First-principles data

- aqueous-phase acidic hydrolysis of the silicon–nitrogen bond by H3O⁺ in silicon nitride modeled as the Si(NH2)3-NHSiF3 cluster, 3 additional explicit H₂O, etchant at 1 mol L⁻¹, associative reaction path: ωB97M-V/C-PCM//B3LYP-D4 (remark: this method missed its lab check; the vibrations don't confirm a saddle) ΔG‡(TS1) vs. separated reactants (Si–O formation, 25 °C) 0.2 kJ/mol
- Al(C2H5)3Cl* dissociation to Al(C2H5)3* + Cl* on the Al3Sc(111) surface exposing both Al and Sc: optB88-vdW//rev-vdW-DF2 (remark: the same calculation in rev-vdW-DF2 missed its lab check; the barrier may be too low, as DFT didn't follow the whole path) reaction barrier measured from the adsorbed reactant 0.17 eV
- amorphous In2O3, In atom (bonded to 6 O; 3.75 Å from the defect) at an O vacancy (charge 0; the missing O was bonded to 4 In; nearest metals In at 1.8 Å, In at 2.2 Å, In at 2.9 Å, In at 3.0 Å and In at 3.1 Å): r2SCAN meta-GGA (remark: such values missed their lab check, which had only other elements; a learned potential made the glass; it may ionize in a larger cell; includes a lasting rearrangement of the glass) ¹¹⁵In quadrupolar coupling constant C_Q -158 MHz, quadrupolar asymmetry parameter η_Q 0.61
- Rh(cyclo[CCHCHCHCH])(C2H4)2/Rh(211): rev-vdW-DF2 shortest Rh-Rh bond length at the adsorbate/surface interface 2.65 angstrom, nearest-neighbour C_ads–Rh_surf distance 2.08 angstrom, nearest-neighbour H_ads–Rh_surf distance 1.94 angstrom, longest intra-adsorbate Rh-C bond length 2.21 angstrom, internal C-H bond length of the adsorbate 1.15 angstrom, r_max(C–C), adsorbate-internal bonds 1.49 angstrom